Computed values

A (11-20) slab of Sn₅Ba (with a thickness of about 8 Å) was studied in GGA-PBEsol, where its lattice constant a equals 7.060 Å, its lattice constant b equals 9.238 Å, its mean distance to the nearest neighbour equals 3.159 Å and its height between the outermost atoms equals 5.295 Å. Within PBE+D3(BJ), I substituting for Te (site 2 of 3) in Mo4S3Se2Te3 (space group P3m1) (1 in 9) is found to have a lattice constant a of 3.304 Å, a lattice constant c of 25.59 Å and a change in volume per atom of 0.048 %. Silicon-site arsenic (As_Si) (site 1 of 4) in rhombohedral GeSi₄ (space group R-3m) (with 4.17% arsenic) was studied in GGA-PBE, where its lattice constant a equals 3.913 Å, its lattice constant c equals 47.77 Å, its mean distance from the doped site to its 4 nearest neighbours equals 2.483 Å and its change in volume per atom equals 0.446 %. Arsenic-site tin (Sn_As) in zinc-blende GaAs (sublattice concentration 1/16) was studied in GGA-PBE, where its lattice constant a equals 5.798 Å, its mean distance from the doped site to its 4 nearest neighbours equals 2.600 Å and its change in volume per atom equals 1.569 %.